Calculated properties

At the r²SCAN+rVV10 level, La5Se5S2 (space group C2/m) shows a bulk elastic modulus of 65 GPa.
According to r²SCAN, La4Rh12B3As (space group Im-3m, no. 229) has an interband ε2 at 0.5 eV of 8.3, an interband ε2 at 0.75 eV of 11, an interband ε2 at 1 eV of 15, an interband ε2 at 1.25 eV of 22, an interband ε2 at 1.5 eV of 29 and an interband ε2 at 2 eV of 24.
At the r²SCAN+rVV10 level, the potassium mercury antimonide KHgSb (space group P6_3/mmc, no. 194) shows a 5p-projected electron count per Sb site in the occupied bands of 4.4 and an occupied Sb 5p band centre relative to EF of -1.93 eV.
At the r²SCAN level, the thallium copper uranium selenide Tl3Cu4USe6 (space group P2_1/c, no. 14) shows a formation energy from the elements of -0.65 eV/atom.
At the r²SCAN level, MgNi2IrB (space group P4/mmm) shows a shear elastic modulus of 92.6 GPa, a Young's modulus of elasticity of 239 GPa, a lateral contraction ratio ν of 0.29, a volumetric mass density of 9.51 g cm⁻³, a K of 187 GPa and an AU of 1.1.
At the r²SCAN level, the Ba-Ag-Al compound Ba4Ag3Al (space group Pmm2, no. 25) shows a formation energy from the elements of -0.22 eV/atom.
According to r²SCAN, the Hf-Zn-In compound Hf2ZnIn (space group P4/mmm, no. 123) has a volume-normalized absorption cross section of a small nanosphere in water (400–700 nm) of 15 μm²/μm³ and a volume-normalized absorption cross section of a small nanosphere in water (700–1350 nm) of 6.1 μm²/μm³.
At the GW (G0W0 from r²SCAN) level, zinc-blende ZnTe shows a calculated minimum direct band gap of 2.65 eV, a QP weight at the VBM of 0.78, a quasi-particle pole strength at the conduction band bottom of 0.80, a calculated SOC-corrected band gap of 2.38 eV and a calculated spin-orbit-corrected direct band-gap energy of 2.38 eV. Measurements on ZnTe (F-43m) find a band gap of 2.28 eV (zincblende, 300 K) and a band gap of 2.25 eV (cubic, 300 K).
According to r²SCAN+rVV10, the potassium gadolinium selenide KGdSe4 (space group P4/nbm, no. 125) has a formation energy from the elements of -1.36 eV/atom.
According to r²SCAN+rVV10, the rubidium copper gold chloride Rb3CuAu2Cl9 (space group P-3m1, no. 164) has a formation energy from the elements of -1.30 eV/atom.
At the r²SCAN level, ScCo2CP (space group Cmcm, no. 63) shows a reflectivity at 450 nm of 46 %, a reflectivity at 550 nm of 51 %, a reflectivity at 633 nm of 53 % and a reflectivity at 650 nm of 53 %.
According to r²SCAN, the Ti-Pt-Zn compound TiPtZn (space group P6_3/mmc, no. 194) (remark: metallic, and in good metals electrons carry most of the heat) has a Pugh's ductility index (B/G) of 2.98, a vl of 4.63 km s⁻¹, a transverse wave speed cT of 2.23 km s⁻¹, an average sound velocity of 2.51 km s⁻¹, a Debye temperature (ΘD) of 304 K and a κ_min of 0.84 W/mK.
At the r²SCAN+rVV10 level, Rb5AsS4Cl2 (space group Amm2, no. 38) shows a band center ε_3p − E_VBM of occupied S states of -1.31 eV, a 3p-projected electron count per Cl site in the occupied bands of 5.8 and a band center ε_3p − E_VBM of occupied Cl states of -2.21 eV.
According to r²SCAN, the La-Mg-Ag-Sn compound La2MgAg4Sn3 (space group P-4m2, no. 115) has an unscreened plasma energy of the conduction electrons of 3.66 eV, a smallest eigenvalue of the unscreened plasma frequency tensor of 3.25 eV, a first (lowest) plasmon energy of 11.26 eV, a solar absorptance of an opaque sample of 45 %, a luminous transmittance T_lum for a 10 nm thin film of 27 % and a width of the energy range where the principal components of Re ε differ in sign of 0.00 eV.
At the r²SCAN level, MgTi5Rh6 (space group Immm) shows a shortest Ti–Rh bond length of 2.63 angstrom and a shortest Mg–Rh bond length of 2.70 angstrom.
At the r²SCAN level, the Ti-Pd-Bi compound TiPd6Bi (space group P4/mmm, no. 123) shows a stiffness coefficient c11 of 224 GPa, a stiffness coefficient c12 of 137 GPa, a stiffness coefficient c13 of 126 GPa, a stiffness coefficient c33 of 215 GPa, a stiffness coefficient c44 of 58.1 GPa and a stiffness coefficient c66 of 79.6 GPa.
At the r²SCAN level, the lithium calcium rhodium hydride LiCaRhH6 (space group F-43m, no. 216) shows a shortest Rh–H bond length of 1.65 angstrom, a shortest Ca–H bond length of 2.47 angstrom and a shortest Li–H bond length of 2.47 angstrom.
At the r²SCAN+rVV10 level, the silver cadmium indium sulfide AgCd2InS4 (space group I-42m, no. 121) shows an energy separation ΔE to the next valence band of 0.06 eV.
According to r²SCAN, the thorium iridium germanide Th3Ir2Ge4 (space group C2/m, no. 12) has an unscreened plasma energy of the conduction electrons of 2.38 eV, a smallest eigenvalue of the unscreened plasma frequency tensor of 2.14 eV, a first (lowest) plasmon energy of 15.28 eV, a solar absorptance of an opaque sample of 49 %, a luminous transmittance T_lum for a 10 nm thin film of 26 % and a width of the energy range where the principal components of Re ε differ in sign of 0.00 eV.
According to r²SCAN+U, Li2Co(CO3)2 (space group P2_1/c, no. 14) has a maximum integrated spin magnetization within an atomic sphere of 2.59 Bohr magnetons, a mean spin-splitting energy over the uppermost 1 eV of the occupied bands of 0.028 eV, a mean spin splitting ⟨ΔEs⟩ of the empty bands (lowest 1 eV) of 0.001 eV and a stabilization energy of the best altermagnetic state over the best competing magnetic state of 0.2 meV per magnetic atom.
At the r²SCAN level, rhombohedral Gd2Co7 shows a d(log moment)/d(log volume) of 0.37 and a K of 127 GPa.
At the r²SCAN+rVV10 level, the strontium indium uranium chloride SrIn2UCl8 (space group Pmmm, no. 47) shows a Nv at 300 K of 8.4e+19 per cm³, a splitting between the top valence band and the next same-spin band of 0.21 eV and a separation of the valence-band edges of the two spin channels of 0.03 eV.
According to r²SCAN, the yttrium nickel germanide Y2Ni6Ge3 (space group P-62m, no. 189) has an Y 4d PDOS at EF (states/eV/Y atom) of 0.46, a Ni 3d PDOS at EF (states/eV/Ni atom) of 0.66, a Ge 4s PDOS at EF (states/eV/Ge atom) of 0.030 and a Ge 4p PDOS at EF (states/eV/Ge atom) of 0.34.
According to r²SCAN, Ti4Ta2Au3C3 (space group C2/c) has a Ti 3d PDOS at EF (states/eV/Ti atom) of 0.68, a Ta 5d PDOS at EF (states/eV/Ta atom) of 0.48, an Au 5d PDOS at EF (states/eV/Au atom) of 0.10 and a C 2p PDOS at EF (states/eV/C atom) of 0.073.
At the r²SCAN level, the Ni-Pt-In compound NiPt2In4 (space group R-3m, no. 166) shows a Re εr at 633 nm wavelength of -10 and an imaginary part of the dielectric function at 633 nm of 17.
According to r²SCAN + SOC, the cesium cadmium hafnium sulfide Cs2CdHfS4 (space group Fddd, no. 70) has a spin-orbit-induced spin splitting in the valence band of 0.00 meV, a VB spin-splitting coefficient α of 0.00 eV Å, a spin splitting of the conduction band of 0.00 meV and a spin-splitting parameter α of the conduction band of 0.00 eV Å.
According to r²SCAN+rVV10, the rubidium yttrium bismuth selenide Rb2YBiSe4 (space group P2/m, no. 10) has an EFG Vzz (Y) of 1.62 ×10²¹ V/m², an asymmetry parameter of the electric field gradient at Y of 0.02, an EFG Vzz (Bi) of 4.40 ×10²¹ V/m², an asymmetry parameter of the electric field gradient at Bi of 0.49, a Bi NQCC (absolute value) of 44.9 MHz and a highest NQR transition frequency for Bi of 7.34 MHz.
At the r²SCAN level, NbO(PO4) (space group P4/n) shows a DOS effective mass md* of the conduction band of 5.0 m₀, a CB effective density of states at 300 K of 2.8e+20 per cm³, an energy separation between the two lowest conduction bands of 0.00 eV, an effective hole mass of 2.5 m₀, a m*_DOS,h of 6.9 m₀ and a Nv at 300 K of 4.6e+20 per cm³.
At the r²SCAN level, Ti4InC2Se (space group P-6m2, no. 187) shows a 2p-projected electron count per C site in the occupied bands of 3.4, an occupied C 2p band centre relative to EF of -3.53 eV, a 4p-projected electron count per Se site in the occupied bands of 4.6 and an occupied Se 4p band centre relative to EF of -4.74 eV.
According to r²SCAN, La2Rh4Ge3Sb (space group P-4m2, no. 115) has an unscreened plasma energy of the conduction electrons of 3.85 eV, a smallest eigenvalue of the unscreened plasma frequency tensor of 2.40 eV, a first (lowest) plasmon energy of 15.05 eV, a quasi-static Q_LSPR (−ε1/ε2) at 633 nm of 0.13, a solar absorptance of an opaque sample of 45 % and a luminous transmittance T_lum for a 10 nm thin film of 33 %.
At the r²SCAN shifted to the HSE06 gap level, KCuP3O9 (space group P1) shows a principal index of refraction at λ = 589 nm with vibration direction 41° from c of 1.48, a refractive index n at 48° from [010] (λ = 589 nm) of 1.52 and a refractive index n at 32° from [100] (λ = 589 nm) of 1.53.
According to r²SCAN+U, the strontium cobalt technetium oxide Sr2CoTcO6 (space group P-1, no. 2) has a splitting between the top valence band and the next same-spin band of 0.68 eV.